DFT results

When a neutral Ni antisite on the Sn site (Ni_Sn) in Ni7Sn [Fm-3m, No. 225] (32-atom simulation cell) is calculated with r²SCAN, the electronic density of states near the Fermi level (within about 0.4 eV) is 1.035 states/eV per atom, the electron spin polarization in an energy window around EF is -66.84 %, the M_tot per cell is 18.28 μB and the highest spin magnetic moment among all atomic sites is 0.948 μB.
We ran PBEsol on a neutral Pt-on-Mg antisite in MgPt3 [Pm-3m] (32-atom cell) and found that its electronic density of states near the Fermi level (within about 0.4 eV) is 0.801 states/eV per atom.
We ran r2SCAN+rVV10 on Br substituting for Te (site 3 of 4) in W3MoSe4Te4 [Pm] (25% Br) and found that its electronic density of states near the Fermi level (within about 0.4 eV) is 0.249 states/eV per atom.
When Nb substituting for Ni in L10 NiPt [P4/mmm] (1 in 16) is calculated with vdW-DF2, the electronic density of states near the Fermi level (within about 0.4 eV) is 1.460 states/eV per atom, the electron spin polarization in an energy window around EF is -22.42 %, the M_tot per cell is 10.34 μB and the highest spin magnetic moment among all atomic sites is 0.529 μB.
When Ni4Au2Si7 [C2/m, No. 12] is calculated with LDA, the electronic density of states near the Fermi level (within about 0.4 eV) is 0.202 states/eV per atom.
When Cu substituting for Ir (4-fold site) in Mg2TiIr5B2 [P4/mbm] (1 in 20) is calculated with BEEF-vdW, the electronic density of states near the Fermi level (within about 0.4 eV) is 0.240 states/eV per atom.
We ran vdW-DF2 on neutral interstitial H (H_i) in NiCu3 [I4/mmm, No. 139] (32-atom simulation cell) and found that its electronic density of states near the Fermi level (within about 0.4 eV) is 0.482 states/eV per atom.
We ran r²SCAN on neutral interstitial C (C_i) in Rh3Zn [P63/mmc, No. 194] (24-atom simulation cell) and found that its electronic density of states near the Fermi level (within about 0.4 eV) is 0.935 states/eV per atom.
We ran r2SCAN+rVV10 on CoIrAl2O8 [Immm, No. 71] and found that its electronic density of states near the Fermi level (within about 0.4 eV) is 0.286 states/eV per atom, its electron spin polarization in an energy window around EF is 9.28 %, its highest spin magnetic moment among all atomic sites is 0.710 μB and its excess enthalpy over a mechanical mixture of Cmmm IrAlO4 and Cmmm CoAlO4 is -40.40 meV atom⁻¹.
We ran SG4 on a neutral Ga-on-Hf antisite in HfZnGa6 [P4/mmm] (32-atom cell) and found that its electronic density of states near the Fermi level (within about 0.4 eV) is 0.390 states/eV per atom.
When neutral interstitial H (H_i) in O3-type sodium titanium disulfide (28-atom simulation cell) is calculated with PBEsol, the electronic density of states near the Fermi level (within about 0.4 eV) is 0.486 states/eV per atom.
We ran r²SCAN on a neutral Sn vacancy in MgScPd4Sn2 [R-3m] (32-atom cell) and found that its electronic density of states near the Fermi level (within about 0.4 eV) is 0.409 states/eV per atom.
When Sc substituting for Hf in HfNiAuAl [P-3m1] (1 in 8) is calculated with HSE12s, the electronic density of states near the Fermi level (within about 0.4 eV) is 0.335 states/eV per atom.
When Ru5Rh2Al7 [P2/m, No. 10] is calculated with PBEsol, the electronic density of states near the Fermi level (within about 0.4 eV) is 0.606 states/eV per atom.
When Fe3Pt4In [Pmmm] is calculated with r²SCAN, the electronic density of states near the Fermi level (within about 0.4 eV) is 0.568 states/eV per atom, the electron spin polarization in an energy window around EF is -55.03 % and the highest spin magnetic moment among all atomic sites is 3.334 μB.
We ran r²SCAN on Pb at the Mg position (Pb_Mg) in Mg2LaInSi [I4mm, No. 107] (sublattice concentration 1/10) and found that its electronic density of states near the Fermi level (within about 0.4 eV) is 0.460 states/eV per atom.
We ran PBEsol on vanadium at the Mo position in Mo2CrMn3 [R-3m, No. 166] (sublattice concentration 1/8) and found that its electronic density of states near the Fermi level (within about 0.4 eV) is 1.358 states/eV per atom, its electron spin polarization in an energy window around EF is -0.34 %, its M_tot per cell is 1.03 μB and its highest spin magnetic moment among all atomic sites is 0.079 μB.
When Co at the Rh position (Co_Rh) in RhZn2Ga [P4/mmm, No. 123] (sublattice concentration 1/8) is calculated with PBEsol, the electronic density of states near the Fermi level (within about 0.4 eV) is 0.422 states/eV per atom.
When a neutral missing Zr atom (v_Zr) (13-fold site) in Zr4AgZn [P4/mmm, No. 123] (24-atom simulation cell) is calculated with r²SCAN, the electronic density of states near the Fermi level (within about 0.4 eV) is 0.755 states/eV per atom.
When neutral interstitial Ge (Ge_i) in WPt2Ge3 [Pmc21, No. 26] (24-atom simulation cell) is calculated with PBEsol, the electronic density of states near the Fermi level (within about 0.4 eV) is 0.353 states/eV per atom.
When a neutral Sb-on-Pd antisite (5-fold site) in Sr2CaPd3Sb4 [P-4m2] (30-atom cell) is calculated with HSE06, the electronic density of states near the Fermi level (within about 0.4 eV) is 0.347 states/eV per atom.
When a neutral Ti vacancy (site 1 of 3) in Ti4CoCu3 [I4mm] (32-atom cell) is calculated with GAM, the electronic density of states near the Fermi level (within about 0.4 eV) is 0.991 states/eV per atom.
When Ag at the Mg position (Ag_Mg) in SrMg2PtGe [I4mm, No. 107] (sublattice concentration 1/10) is calculated with HISS, the electronic density of states near the Fermi level (within about 0.4 eV) is 0.323 states/eV per atom.
We ran r²SCAN on Ir at the Ta position (Ir_Ta) in Ta2GaC MAX phase [P63/mmc, No. 194] (sublattice concentration 1/16) and found that its electronic density of states near the Fermi level (within about 0.4 eV) is 0.339 states/eV per atom.
When As substituting for Si in HfMnSi [Pnma] (12.5% As) is calculated with HSE06, the electronic density of states near the Fermi level (within about 0.4 eV) is 0.369 states/eV per atom, the electron spin polarization in an energy window around EF is -48.84 %, the M_tot per cell is 23.14 μB and the highest spin magnetic moment among all atomic sites is 3.342 μB.
When WMo3P6Sb2 [Cm, No. 8] is calculated with HSE06, the electronic density of states near the Fermi level (within about 0.4 eV) is 0.126 states/eV per atom.
We ran optB86b-vdW on Sr2Pt4Zn3In [P-4m2, No. 115] and found that its electronic density of states near the Fermi level (within about 0.4 eV) is 0.360 states/eV per atom.
We ran HSE06 on ZrTi6N7 [I4/mmm] and found that its electronic density of states near the Fermi level (within about 0.4 eV) is 0.327 states/eV per atom.
When Nb2Mn3Al [P63/mmc, No. 194] is calculated with HSE06, the electronic density of states near the Fermi level (within about 0.4 eV) is 0.574 states/eV per atom, the electron spin polarization in an energy window around EF is 6.78 % and the highest spin magnetic moment among all atomic sites is 3.916 μB.
We ran r2SCAN+SOC on SrAuZn11 [P-1, No. 2] and found that its electronic density of states near the Fermi level (within about 0.4 eV) is 0.301 states/eV per atom.
We ran r²SCAN on a neutral missing As atom (v_As) in Pt5TlAs [P4/mmm, No. 123] (28-atom simulation cell) and found that its electronic density of states near the Fermi level (within about 0.4 eV) is 0.571 states/eV per atom.
When In2AlSb3 [Pmmn, No. 59] is calculated with TM, the electronic density of states near the Fermi level (within about 0.4 eV) is 0.353 states/eV per atom.